{"compound": "Fe2ScNbO6", "space_group": "P1", "method": "r2SCAN+U", "formation energy from the elements [eV per atom]": -2.63}
{"compound": "VOBr", "space_group": "R-3m", "method": "r2SCAN+U", "remark": "the magnetic order is undecided", "highest magnetic moment on any atom [Bohr magnetons]": 1.60, "magnetisation μ_0M [T]": 0.47, "energetic preference for ferromagnetism over the lowest-lying alternative ordering [meV per magnetic atom]": 0.0}
{"compound": "YWO4Cl", "space_group": "C2/m", "method": "HSE06 hybrid DFT", "calculated E_g (direct) [eV]": 4.90}
{"compound": "Li2PbGeS4", "space_group": "I-42m", "method": "r2SCAN meta-GGA", "V/N [Å^3/atom]": 20.9}
{"compound": "Li5V3Te7O30", "space_group": "P1", "method": "r2SCAN meta-GGA", "V/N [Å^3/atom]": 12.4}
{"compound": "P-AuBr", "method": "r2SCAN meta-GGA", "r2SCAN-calculated ε_inf": 5.54}
{"compound": "SrMnSbAs", "space_group": "Imm2", "method": "r2SCAN+rVV10", "formation energy from the elements [eV per atom]": -0.89}
{"compound": "Cd4GeS6", "space_group": "Cc", "method": "r2SCANh", "formation energy from the elements [eV per atom]": -0.73}
{"compound": "NaLaTiO4", "space_group": "I4mm", "method": "HSE06 hybrid DFT", "magnetization M [μB/atom]": 0.00}
{"compound": "Ti2O3", "space_group": "Immm", "system": "bands: r2scan, kelvin: 600", "method": "r2SCAN+DMFT on the frontier bands at 600 K", "instantaneous m_loc along one axis (DMFT, frontier bands) [Bohr magnetons]": 0.98}
{"compound": "Li2CrH4", "space_group": "I4/mmm", "method": "HSE06 hybrid DFT", "calculated band gap [eV]": 2.71}
{"compound": "KSc(SO4)2", "space_group": "C2", "method": "PBE0", "formation energy from the elements [eV per atom]": -2.07}